DFT results

r²SCAN run on Ta6C3N [R3] finished: per-atom electron population of the occupied Ta(5d) states = 3.6, mean energy of the filled tantalum 5d states measured from the Fermi level = -3.29 eV, per-atom electron population of the occupied C(2p) states = 3.3, mean energy of the filled carbon 2p states measured from the Fermi level = -4.81 eV, per-atom electron population of the occupied N(2p) states = 4.1, mean energy of the filled nitrogen 2p states measured from the Fermi level = -6.37 eV
r²SCAN run on intermetallic Sc6MgRh5 [Immm, No. 71] finished: per-atom electron population of the occupied Sc(3d) states = 1.8, mean energy of the filled scandium 3d states measured from the Fermi level = -2.32 eV, per-atom electron population of the occupied Rh(4d) states = 8.4, mean energy of the filled rhodium 4d states measured from the Fermi level = -2.80 eV
r²SCAN run on intermetallic ZnGa5Bi [P4/mmm, No. 123] finished: per-atom electron population of the occupied Bi(6s) states = 1.8, mean energy of the filled bismuth 6s states measured from the Fermi level = -10.61 eV, per-atom electron population of the occupied Bi(6p) states = 2.8, mean energy of the filled bismuth 6p states measured from the Fermi level = -3.04 eV
r2SCAN+U run on cesium neptunium vanadium chloride CsNpVCl6 [P312, No. 149] finished: per-atom electron population of the occupied Cs(5p) states = 6.0, occupied Cs 5p band centre relative to the VBM = -8.08 eV, per-atom electron population of the occupied Np(6d) states = 1.6, per-atom electron population of the occupied Np(5f) states = 4.2, occupied Np 5f band centre relative to the VBM = -0.39 eV, per-atom electron population of the occupied V(3d) states = 3.6
r²SCAN run on intermetallic FeCo4 [I4/mmm, No. 139] finished: per-atom electron population of the occupied Fe(3d) states = 6.7, mean energy of the filled iron 3d states measured from the Fermi level = -3.35 eV, per-atom electron population of the occupied Co(3d) states = 7.7, mean energy of the filled cobalt 3d states measured from the Fermi level = -3.19 eV
r²SCAN run on Ba12Sr3In [P4/mmm] finished: per-atom electron population of the occupied Ba(5p) states = 6.0, mean energy of the filled barium 5p states measured from the Fermi level = -14.80 eV, per-atom electron population of the occupied In(5s) states = 1.7, mean energy of the filled indium 5s states measured from the Fermi level = -4.84 eV, per-atom electron population of the occupied In(5p) states = 3.6, mean energy of the filled indium 5p states measured from the Fermi level = -0.83 eV
r²SCAN run on lithium calcium tantalum oxide Li2CaTa2O7 [I4/mmm, No. 139] finished: per-atom electron population of the occupied Ta(5d) states = 2.4, occupied Ta 5d band centre relative to the VBM = -4.01 eV, per-atom electron population of the occupied O(2p) states = 5.0, occupied O 2p band centre relative to the VBM = -2.42 eV
r²SCAN run on potassium lanthanum zinc sulfide KLaZnS3 [Pnma, No. 62] finished: per-atom electron population of the occupied K(3p) states = 6.0, occupied K 3p band centre relative to the VBM = -12.89 eV, per-atom electron population of the occupied La(5d) states = 1.7, per-atom electron population of the occupied La(4f) states = 0.2, occupied La 4f band centre relative to the VBM = -1.15 eV, per-atom electron population of the occupied Zn(3d) states = 10